Calculations on HfReSe<sub>2</sub>Te<sub>2</sub> (P-6m2) with optB88-vdW yield a calculated VBM–CBM gap of 0.00 eV. With HSE06 hybrid DFT, we obtain for InAl<sub>5</sub>As<sub>3</sub>Sb<sub>3</sub> (P3m1) a calculated VBM–CBM gap of 1.06 eV. With HSE06 hybrid DFT, we obtain for Ti<sub>2</sub>Cu<sub>2</sub>C (R-3m) a calculated VBM–CBM gap of 0.00 eV. Calculations on InB<sub>3</sub>N<sub>3</sub>As (R3m) with DFT (PBEsol) yield a calculated VBM–CBM gap of 0.00 eV. Calculations on Rb<sub>3</sub>Ag<sub>2</sub>AuCl<sub>6</sub> (C2/m) with RS-DDH yield a calculated VBM–CBM gap of 7.13 eV. Calculations on SrBaNI (P-6m2) with GLLB-SC yield a calculated VBM–CBM gap of 3.60 eV. With HSE06 hybrid DFT, we obtain for Mo<sub>2</sub>N (R-3m) a calculated VBM–CBM gap of 0.00 eV. Experimentally, Mo2N (phase not stated) has a band gap of 0 eV (a metal, no gap). With r2SCAN+D3(BJ), we obtain for Ga<sub>2</sub>Se<sub>2</sub>Te (I4<sub>1</sub>md) (-3% [001] uniaxial strain) a calculated VBM–CBM gap of 2.08 eV. Calculations on B2NP (Pmn21) (-0.75% uniaxial strain along [010]) with HSE06 hybrid DFT yield a calculated VBM–CBM gap of 1.43 eV. Calculations on ZnPSe<sub>3</sub> (R-3) with vdW-DF2 yield a calculated VBM–CBM gap of 0.64 eV. Calculations on GaAsSiTe (P3m1) (at the lattice parameters of GaAsSiSe) with r2SCAN+rVV10 (remark: doubtful: the gap is so narrow that the bands may be crossed or inverted) yield a calculated VBM–CBM gap of 0.13 eV. With r2SCAN meta-GGA, we obtain for SrIrGe<sub>2</sub> (R-3m) (ε<sub>biax</sub> = +2.25% in the (0001) plane, all other strains zero) a calculated VBM–CBM gap of 0.00 eV.